Simulation summary

With DFT-r2SCAN, we obtain for MgMn6As4 in P-6m2 an elastic constant (C11) of 135 GPa, an elastic constant (C12) of 31.2 GPa, an elastic constant (C13) of 35.1 GPa, an elastic constant (C33) of 120 GPa and an elastic constant (C44) of 27.8 GPa.

Calculations on C16H10CdCl2N10S2 in P-1 with r²SCAN+rVV10 yield an elastic constant (C24) of -1.1 GPa, an elastic constant (C25) of -0.1 GPa, an elastic constant (C26) of -2.1 GPa, an elastic constant (C34) of 3.2 GPa, an elastic constant (C35) of 3.6 GPa and an elastic constant (C36) of 6.2 GPa.